At the LAK on r2SCAN geometries level, an O atom (bonded to 1 In and 2 Ga; 2.92 Å from the defect) at an O vacancy holding one H (charge -1; as H on metal; the missing O was bonded to 1 In, 1 Ga and 1 Zn; nearest metals In at 1.9 Å, Ga at 2.1 Å, Zn at 2.1 Å, Ga at 2.8 Å and Ga at 3.2 Å) in glassy InGaZnO4 (remark: such values missed their lab check; a learned potential made the glass; it may ionize in a larger cell; metals trap two of the electrons, and in HSE06 such forms are almost never as stable as charge +1) shows a ¹⁷O quadrupole coupling constant (C_Q) of 4.66 MHz.